Calculated properties

Formula  Case  Functional  Remark  Ga 1s binding energy shift in the initial-state approximation, relative to the Ga mean in the pristine film [eV]  Ga 1s BE shift (initial state only, same atom, defective minus pristine) [eV]
amorphous Ga-Zn mixed oxide with a molar Ga-to-Zn ratio of 1:1  Ga atom (neighbours O at 1.86, 1.89, 2.02 and 2.21 Å; H at 1.59 Å; nearest metal Ga at 2.84 Å; 1.59 Å from the defect) at an O vacancy holding two H (charge 0; as two H on metals; the missing O was bonded to 2 Ga and 1 Zn; nearest metals Ga at 1.8 Å, Ga at 2.1 Å, Zn at 2.1 Å, Ga at 3.5 Å and Zn at 3.7 Å)  r2SCAN  not checked against measurements; a learned potential made the glass; with the core hole its sign may differ  0.50  0.29
a-In–Ga–Zn–O with cation ratio In:Ga:Zn = 2:1:1  Ga atom (bonded to 5 O; 2.67 Å from the defect) at interstitial H (charge -1; as a hydroxyl; nearest metals Zn at 2.6 Å, Ga at 2.7 Å, In at 2.7 Å, In at 2.7 Å and Zn at 3.1 Å)  r2SCAN  not checked against measurements; a learned potential made the glass; it may ionize in a larger cell; metals trap two of the electrons, and in HSE06 such forms are almost never as stable as charge +1; without the cell's charged background, about 0.2 eV higher per unit of positive charge; with the core hole its sign may differ  0.26  0.16
amorphous In-Ga mixed oxide with a molar In-to-Ga ratio of 1:1  Ga atom (bonded to 4 O; 2.71 Å from the defect) at an O vacancy holding one H (charge +1; as H on metal; the missing O was bonded to 3 In and 1 Ga; nearest metals In at 2.5 Å, In at 2.5 Å, In at 2.7 Å, Ga at 2.7 Å and In at 3.0 Å)  r2SCAN  not checked against measurements; a learned potential made the glass; includes a lasting rearrangement of the glass; without the cell's charged background, about 0.2 eV higher per unit of positive charge; with the core hole its sign may differ  -0.42  -0.29
amorphous In-Ga-Zn oxide (In:Ga:Zn = 1:4:1)  Ga atom (bonded to 5 O; to 4 O without the defect; 3.90 Å from the defect) at an O vacancy holding two H (charge +2; as one H on metal and a hydroxyl; the missing O was bonded to 1 In, 1 Ga and 1 Zn; nearest metals Ga at 2.0 Å, In at 2.2 Å, Zn at 2.2 Å, Ga at 3.2 Å and Ga at 3.8 Å)  r2SCAN  not checked against measurements; a learned potential made the glass; without the cell's charged background, about 0.2 eV higher per unit of positive charge; with the core hole its sign may differ  0.56  0.32
a-In–Ga–Zn–O with cation ratio In:Ga:Zn = 2:3:1  Ga atom (bonded to 4 O; 3.80 Å from the defect) at an O vacancy (charge +2; the missing O was bonded to 4 In; nearest metals In at 2.0 Å, In at 2.3 Å, In at 2.3 Å, In at 2.4 Å and Ga at 3.8 Å)  r2SCAN  not checked against measurements; a learned potential made the glass; includes a lasting rearrangement of the glass; without the cell's charged background, about 0.2 eV higher per unit of positive charge; with the core hole its sign may differ  -0.23  -0.12
am-Ga2O3  Ga atom (bonded to 4 O; 3.95 Å from the defect) at an O vacancy (charge +2; the missing O was bonded to 4 Ga; nearest metals Ga at 2.1 Å, Ga at 2.2 Å, Ga at 2.3 Å, Ga at 2.5 Å and Ga at 3.4 Å)  r2SCAN  not checked against measurements; a learned potential made the glass; without the cell's charged background, about 0.2 eV higher per unit of positive charge; with the core hole its sign may differ  0.57  0.19
a-In–Ga–Zn–O with cation ratio In:Ga:Zn = 3:2:1  Ga atom (with a share of the trapped electrons; neighbours O at 1.85, 1.90 and 1.91 Å; nearest metal Ga at 2.38 Å; 1.56 Å from the defect) at an O vacancy holding one H (charge -1; as H on metal; the missing O was bonded to 2 In and 2 Ga; nearest metals Ga at 1.6 Å, Ga at 1.7 Å, In at 2.5 Å, In at 2.9 Å and In at 3.5 Å)  r2SCAN  not checked against measurements; a learned potential made the glass; metals trap two of the electrons, and in HSE06 such forms are almost never as stable as charge +1; includes a lasting rearrangement of the glass; without the cell's charged background, about 0.2 eV higher per unit of positive charge; with the core hole its sign may differ  -0.10  -0.21
amorphous Ga-Zn mixed oxide with a molar Ga-to-Zn ratio of 2:1  Ga atom (bonded to 4 O; 3.63 Å from the defect) at interstitial H (charge -1; as H on metal; nearest metals Ga at 1.6 Å, Zn at 1.9 Å, Ga at 3.0 Å, Ga at 3.3 Å and Ga at 3.6 Å)  r2SCAN  not checked against measurements; a learned potential made the glass; usually not the lowest form at this charge; includes a lasting rearrangement of the glass; without the cell's charged background, about 0.2 eV higher per unit of positive charge; with the core hole its sign may differ  0.24  0.18
a-In–Ga–Zn–O with cation ratio In:Ga:Zn = 1:3:2  Ga atom (with a share of the trapped electrons; neighbours O at 1.84, 1.89 and 1.90 Å; nearest metal Ga at 2.50 Å; 1.58 Å from the defect) at an O vacancy with one H 2.2 Å away (charge -1; as H on metal; the missing O was bonded to 3 Ga; the metals nearest to the vacant site are Ga at 1.6 Å, Ga at 1.6 Å, Ga at 2.5 Å, Ga at 3.2 Å and Ga at 3.3 Å)  r2SCAN  not checked against measurements; a learned potential made the glass; metals trap two of the electrons, and in HSE06 such forms are almost never as stable as charge +1; without the cell's charged background, about 0.2 eV higher per unit of positive charge; with the core hole its sign may differ  -0.01  0.01
a-In–Ga–Zn–O with cation ratio In:Ga:Zn = 2:1:3  Ga atom (bonded to 5 O; 3.79 Å from the defect) at interstitial H (charge -1; as H on metal; nearest metals Zn at 1.7 Å, Ga at 1.8 Å, In at 2.6 Å, Ga at 3.0 Å and Zn at 3.0 Å)  r2SCAN  not checked against measurements; a learned potential made the glass; usually not the lowest form at this charge; without the cell's charged background, about 0.2 eV higher per unit of positive charge; with the core hole its sign may differ  -0.23  -0.01
amorphous Ga-Zn oxide (Ga:Zn = 5:1)  Ga atom (bonded to 4 O; 3.51 Å from the defect) at an O vacancy holding one H (charge -1; as H on metal; the missing O was bonded to 2 Ga and 2 Zn; nearest metals Zn at 1.6 Å, Ga at 1.8 Å, Ga at 2.1 Å, Zn at 2.2 Å and Ga at 3.2 Å)  r2SCAN  not checked against measurements; a learned potential made the glass; metals trap two of the electrons; without the cell's charged background, about 0.2 eV higher per unit of positive charge; with the core hole its sign may differ  0.17  -0.21
amorphous In-Ga oxide (In:Ga = 3:1)  Ga atom (bonded to 4 O; 2.58 Å from the defect) at interstitial H (charge -1; as a hydroxyl; nearest metals Ga at 2.3 Å, In at 2.4 Å, Ga at 2.6 Å, In at 2.6 Å and In at 3.4 Å)  r2SCAN  not checked against measurements; a learned potential made the glass; it may ionize in a larger cell; metals trap two of the electrons, and in HSE06 such forms are almost never as stable as charge +1; without the cell's charged background, about 0.2 eV higher per unit of positive charge; with the core hole its sign may differ  -0.07  0.02
a-In–Ga–Zn–O with cation ratio In:Ga:Zn = 1:2:1  Ga atom (bonded to 4 O; 2.83 Å from the defect) at an O vacancy (charge 0; the missing O was bonded to 2 Ga and 1 Zn; nearest metals Zn at 1.6 Å, Ga at 1.7 Å, Ga at 2.3 Å, Ga at 2.8 Å and Zn at 3.7 Å)  r2SCAN  not checked against measurements; a learned potential made the glass; with the core hole its sign may differ  -0.07  -0.02
amorphous In-Ga oxide (In:Ga = 1:5)  Ga atom (bonded to 4 O; to 5 O without the defect; 2.72 Å from the defect) at interstitial H (charge +1; as a hydroxyl; nearest metals Ga at 2.3 Å, Ga at 2.5 Å, Ga at 2.6 Å, Ga at 2.7 Å and Ga at 2.9 Å)  r2SCAN  not checked against measurements; a learned potential made the glass; without the cell's charged background, about 0.2 eV higher per unit of positive charge; with the core hole its sign may differ  0.28  0.29
amorphous Ga-Zn oxide (Ga:Zn = 1:2)  Ga atom (bonded to 4 O; 2.67 Å from the defect) at interstitial H (charge -1; as a hydroxyl; nearest metals Zn at 2.2 Å, Zn at 2.4 Å, Zn at 2.5 Å, Zn at 2.6 Å and Zn at 2.7 Å)  r2SCAN  not checked against measurements; a learned potential made the glass; metals trap two of the electrons, and in HSE06 such forms are almost never as stable as charge +1; includes a lasting rearrangement of the glass; without the cell's charged background, about 0.2 eV higher per unit of positive charge; with the core hole its sign may differ  -0.07  -0.28
a-In–Ga–Zn–O with cation ratio In:Ga:Zn = 1:1:2  Ga atom (bonded to 4 O; 3.55 Å from the defect) at an O vacancy (charge +2; the missing O was bonded to 1 In and 2 Zn; nearest metals Zn at 2.0 Å, Zn at 2.4 Å, In at 2.7 Å, Ga at 3.1 Å and Ga at 3.5 Å)  r2SCAN  not checked against measurements; a learned potential made the glass; without the cell's charged background, about 0.2 eV higher per unit of positive charge; with the core hole its sign may differ  -0.18  -0.16
a-In–Ga–Zn–O with cation ratio In:Ga:Zn = 2:1:2  Ga atom (bonded to 4 O; 3.16 Å from the defect) at two interstitial H from a split H2 (charge 0; as one H on metal and a hydroxyl; the metals nearest to either H are Zn at 1.6 Å, In at 2.7 Å, In at 2.8 Å, Zn at 2.8 Å and In at 3.1 Å)  r2SCAN  not checked against measurements; a learned potential made the glass; with the core hole its sign may differ  0.04  0.05
amorphous In-Ga mixed oxide with a molar In-to-Ga ratio of 1:2  Ga atom (bonded to 4 O; to 5 O without the defect; 2.52 Å from the defect) at interstitial H (charge -1; as a hydroxyl; nearest metals Ga at 2.5 Å, Ga at 2.5 Å, Ga at 2.5 Å, Ga at 2.6 Å and In at 2.8 Å)  r2SCAN  not checked against measurements; a learned potential made the glass; metals trap two of the electrons, and in HSE06 such forms are almost never as stable as charge +1; includes a lasting rearrangement of the glass; without the cell's charged background, about 0.2 eV higher per unit of positive charge; with the core hole its sign may differ  0.80  0.46
a-In–Ga–Zn–O with cation ratio In:Ga:Zn = 1:1:4  Ga atom (bonded to 4 O; 3.72 Å from the defect) at an O vacancy holding one H (charge -1; as H on metal; the missing O was bonded to 1 Ga and 2 Zn; nearest metals Ga at 1.6 Å, Zn at 1.7 Å, Zn at 2.3 Å, Zn at 3.1 Å and Zn at 3.2 Å)  r2SCAN  not checked against measurements; a learned potential made the glass; metals trap two of the electrons, and in HSE06 such forms are almost never as stable as charge +1; without the cell's charged background, about 0.2 eV higher per unit of positive charge; with the core hole its sign may differ  0.30  0.16
a-In–Ga–Zn–O with cation ratio In:Ga:Zn = 5:1:6  Ga atom (bonded to 4 O; 2.58 Å from the defect) at interstitial H (charge +1; as a hydroxyl; nearest metals Zn at 2.4 Å, Ga at 2.6 Å, Zn at 2.6 Å, Zn at 2.7 Å and In at 2.8 Å)  r2SCAN  not checked against measurements; a learned potential made the glass; without the cell's charged background, about 0.2 eV higher per unit of positive charge; with the core hole its sign may differ  -0.09  0.09
a-In–Ga–Zn–O with cation ratio In:Ga:Zn = 1:3:6  Ga atom (bonded to 4 O; 2.80 Å from the defect) at interstitial H (charge -1; as a hydroxyl; nearest metals Zn at 2.4 Å, Ga at 2.4 Å, Ga at 2.6 Å, Ga at 2.8 Å and Zn at 3.1 Å)  r2SCAN  not checked against measurements; a learned potential made the glass; metals trap two of the electrons, and in HSE06 such forms are almost never as stable as charge +1; without the cell's charged background, about 0.2 eV higher per unit of positive charge; with the core hole its sign may differ  0.14  -0.02
InGaZnO4 (amorphous, low density, 5.53 g/cm³)  Ga atom (bonded to 4 O; 3.66 Å from the defect) (the higher in shift of 2 such) at an O vacancy with one H 4.3 Å away (charge +1; as H on metal; the missing O was bonded to 3 Ga and 1 Zn; the metals nearest to the vacant site are Ga at 2.1 Å, Zn at 2.2 Å, Ga at 2.4 Å, Ga at 2.5 Å and Ga at 3.1 Å)  r2SCAN  not checked against measurements; a learned potential made the glass; the structure isn't a minimum in HSE06; without the cell's charged background, about 0.2 eV higher per unit of positive charge; with the core hole its sign may differ  -0.02  0.20